Computed values

crystal, case, method, remark, quadrupole coupling C_Q of ⁶⁷Zn [MHz]
amorphous InGaZnO4 of low density (5.53 g/cm³), "Zn atom (bonded to 4 O; 3.09 Å from the defect) at interstitial H (charge +1; as a hydroxyl; nearest metals Zn at 2.5 Å, Ga at 2.7 Å, In at 2.8 Å, Zn at 2.9 Å and Zn at 3.0 Å)", LAK on r²SCAN geometries, "such values missed their lab check; a learned potential made the glass; the sign means little, as η is near 1", 18.8